ωB97M-V//ωB97X-D3(BJ) run on gaseous Mo(MeCp)(CO)(NO), name: carbonyl(methylcyclopentadienyl)(nitrosyl)molybdenum (remark: not checked against measurements; the double hybrid and the other functionals disagree) finished: vertical IP = 7.08 eV, adiabatic ionization energy (AIE) = 6.92 eV
CCSD(T)//ωB97X-D3(BJ) run on gaseous BN, name: boron mononitride (remark: not checked against measurements) finished: vertical IP = 11.66 eV, EA_vert = 3.12 eV, VDE of the anion = 3.22 eV
PBE0-D3(BJ)//ωB97X-D3(BJ) run on gaseous Nb(NtBu)Cl2, name: (tert-butylimido)dichloroniobium (remark: not checked against measurements) finished: vertical IP = 7.98 eV, adiabatic ionization energy (AIE) = 7.54 eV, EA_vert = 1.32 eV
B2GP-PLYP-D3(BJ)//ωB97X-D3(BJ) run on gaseous NbFCl2, name: dichlorofluoroniobium (remark: not checked against measurements) finished: vertical IP = 8.32 eV, adiabatic ionization energy (AIE) = 8.12 eV, EA_vert = 1.26 eV, AEA = 1.66 eV, VDE of the anion = 2.08 eV